DFT-r2SCAN run on Y2Rh3AuGe4 in P-4m2 finished: N(EF) including spin-orbit coupling = 0.53 per eV per atom
DFT-r2SCAN run on TbZnSn in P6_3/mmc finished: N(EF) including spin-orbit coupling = 0.15 per eV per atom
DFT-r2SCAN run on Sc3Rh4Bi in R-3m finished: N(EF) including spin-orbit coupling = 0.42 per eV per atom
DFT-r2SCAN run on Zr3Pd2PtAl3 in P-62m finished: N(EF) including spin-orbit coupling = 0.30 per eV per atom
r2SCAN+rVV10 run on CaYSb in I4/mmm finished: N(EF) including spin-orbit coupling = 0.55 per eV per atom
r2SCAN+rVV10 run on HfTi2Te6 in P-31m finished: N(EF) including spin-orbit coupling = 0.39 per eV per atom
r2SCAN+U run on Bi2MgCoO6 in P2_1/c finished: N(EF) including spin-orbit coupling = 0.35 per eV per atom
r2SCAN+rVV10 run on RbAuScTe3 in P2_1/m finished: N(EF) including spin-orbit coupling = 0.31 per eV per atom
DFT-r2SCAN run on Ti2AuSn in I4/mmm finished: N(EF) including spin-orbit coupling = 0.25 per eV per atom
r2SCAN+U run on CaMnSbO6 in P-31c finished: N(EF) including spin-orbit coupling = 0.58 per eV per atom
DFT-r2SCAN run on Hf2Ru12P7 in P-6 finished: N(EF) including spin-orbit coupling = 0.13 per eV per atom, cohesive energy with SOC = 5.94 eV per atom
DFT-r2SCAN run on Co10SnB3 in Fm-3m finished: N(EF) including spin-orbit coupling = 0.96 per eV per atom
DFT-r2SCAN run on Ti2Co3Sn in P-3m1 finished: N(EF) including spin-orbit coupling = 0.26 per eV per atom
DFT-r2SCAN run on La4AuGaN in Cmcm finished: N(EF) including spin-orbit coupling = 0.87 per eV per atom
DFT-r2SCAN run on SrPt2Ge2 in P4/nmm finished: N(EF) including spin-orbit coupling = 0.42 per eV per atom
DFT-r2SCAN run on LaIr5 in P6/mmm finished: N(EF) including spin-orbit coupling = 1.30 per eV per atom, cohesive energy with SOC = 6.30 eV per atom
DFT-r2SCAN run on Ca2YPtO6 in P2_1/c finished: N(EF) including spin-orbit coupling = 0.61 per eV per atom, cohesive energy with SOC = 5.55 eV per atom
r2SCAN+rVV10 run on La10Bi3Sb3 in P-62m finished: N(EF) including spin-orbit coupling = 0.68 per eV per atom
DFT-r2SCAN run on HfFe2Al5 in I4/mmm finished: N(EF) including spin-orbit coupling = 0.44 per eV per atom, cohesive energy with SOC = 4.46 eV per atom
DFT-r2SCAN run on La2Rh3PtIn2 in P3m1 finished: N(EF) including spin-orbit coupling = 0.55 per eV per atom
DFT-r2SCAN run on ZrTiTaNb in F-43m finished: N(EF) including spin-orbit coupling = 1.26 per eV per atom, cohesive energy with SOC = 5.94 eV per atom
DFT-r2SCAN run on GaW4S8 in F-43m finished: N(EF) including spin-orbit coupling = 0.56 per eV per atom
DFT-r2SCAN run on Sr2YPt4Ge3 in P-4m2 finished: N(EF) including spin-orbit coupling = 0.42 per eV per atom
DFT-r2SCAN run on Ti2TaIn in P4/mmm finished: N(EF) including spin-orbit coupling = 0.70 per eV per atom
DFT-r2SCAN run on Hf2WIn in P4/mmm finished: N(EF) including spin-orbit coupling = 0.48 per eV per atom
DFT-r2SCAN run on Mg4GaSn5 in P4/mmm finished: N(EF) including spin-orbit coupling = 0.37 per eV per atom
DFT-r2SCAN run on Fe3RuIr4 in Pmma finished: N(EF) including spin-orbit coupling = 0.72 per eV per atom, cohesive energy with SOC = 5.78 eV per atom
DFT-r2SCAN run on Ti2Fe2IrPtAl2 in P-4m2 finished: N(EF) including spin-orbit coupling = 0.24 per eV per atom, cohesive energy with SOC = 5.41 eV per atom
DFT-r2SCAN run on Ba4MgSb3O12 in Im-3m finished: N(EF) including spin-orbit coupling = 0.08 per eV per atom
DFT-r2SCAN run on HfGe in Pnma finished: N(EF) including spin-orbit coupling = 0.14 per eV per atom
DFT-r2SCAN run on Ag2Au3Al in Cmmm finished: N(EF) including spin-orbit coupling = 0.28 per eV per atom
DFT-r2SCAN run on AgSb3S6 in P2_1/m finished: N(EF) including spin-orbit coupling = 0.42 per eV per atom